Task: estimate the GGA-PBEsol result for LaYAl2O6 (space group R32) (remark: doubtful).
Answer: hole effective mass (harmonic mean over directions) 0.972 m0

Task: estimate the GGA-PBEsol result for TiHf2NbC4 (space group C2/m) (-1.6% biaxial strain in the (100) plane).
Answer: volume per atom 11.1 Å^3/atom

Q: What does GGA-PBE give for the chromium molybdenum nitride CrMoN$_{2}$ (space group P$\bar{3}$m1) (-1.5% (0001) biaxial strain) (remark: doubtful)?
A: The ε$_{⊥}$ (normal to the (0001) plane) is 0.813 %.

Q: What does SevenNet-l3i5 (machine-learned potential) give for Cd1 Ge1 O6 Sn1 Zn1 (space group R3)?
A: The volume per atom is 11.9 Å^3/atom.

Task: estimate the RPBE result for ordered Mg$_{0.5}$Zn$_{0.5}$O (space group R$\bar{3}$m).
Answer: volume per atom 10.3 Å^3/atom

Task: estimate the HSE06@PBE result for the tantalum niobium oxide TaNbO$_{5}$ (space group Pmc2$_{1}$) (+3% (010) biaxial strain).
Answer: theoretical energy gap 4.48 eV

Q: What does GGA-PBE give for C2 Ge2 Hf1 Si3 (space group P3m1) (at 4 GPa)?
A: The unit cell dimension a is 3.099 Å, the unit-cell edge length c is 14.06 Å, the density is 6.137 g/cm3 and the average nearest-neighbor distance ⟨d$_{NN}$⟩ is 2.131 Å.

Task: estimate the GGA-PBEsol result for TiWO5 (space group Amm2).
Answer: density of states within about 0.2 eV of the Fermi energy 0.089 states/eV per atom

Q: What does GGA-PBEsol give for a sheet of As4Se3S3 (remark: doubtful: it relaxed to a cell whose proportions differ from the given one's by over 8%)?
A: The theoretical energy gap is 1.63 eV.

Q: What does DFT-LDA give for B5 In1 N4 P2 (space group Amm2)?
A: The density of states within about 0.4 eV of the Fermi energy is 0.139 states/eV per atom.

Task: estimate the GGA-PBEsol result for the W-Ti compound WTi (space group P2$_{1}$/m).
Answer: average distance from the Ti site to its 8 nearest neighbors 2.746 Å

Q: What does GGA-PBEsol give for a 2D sheet of ordered InSe$_{0.5}$S$_{0.5}$ (uniaxial ΔL/L$_{0}$ = +1% along the in-plane direction orthogonal to a shortest lattice vector) (remark: doubtful)?
A: The hole effective mass (harmonic mean over directions) is 3.124 m0.

Q: What does GGA-PBEsol give for HfMo₂N₄W (space group P3m1, #156) (10 GPa)?
A: The density of states within about 0.2 eV of the Fermi energy is 0.343 states/eV per atom.

Task: estimate the GGA-PBEsol result for Mg1 O4 Si1 Zn1 (space group I2$_{1}$2$_{1}$2$_{1}$) (+3% [010]/[100] shear strain) (remark: doubtful).
Answer: hole effective mass (harmonic mean over directions) 2.977 m0

Task: estimate the MACE-MPA-0 (machine-learned potential) result for Al2InGa3As6 (space group P31m) (+1.6% biaxial strain in the (0001) plane, other dimensions held) (remark: without LO-TO splitting).
Answer: maximum zone-center phonon frequency (no LO-TO splitting) 320 cm⁻¹

Task: estimate the DFT-LDA result for a 2D sheet of tantalum tungsten selenide TaWSe$_{4}$ (with the lattice vectors of TaWS$_{4}$).
Answer: density of states within about 0.2 eV of the Fermi energy 0.663 states/eV per atom